| compound | space group | system | functional | remark | result |
|---|---|---|---|---|---|
| Ga3N2P(110) slab | Cmc21 | 10.2-Å-thick slab | HISS | doubtful: it includes the strain energy of another functional's geometry | surface energy per unit area 1.14 J/m^2 |
| ScTa2Ga4 | - | (101) film, about 13 Å thick (on the ordered crystal's own axes), with In for the outermost Ga | rMS-RPBEl | - | average DOS within approximately ±0.2 eV of the Fermi level 0.656 states/eV per atom |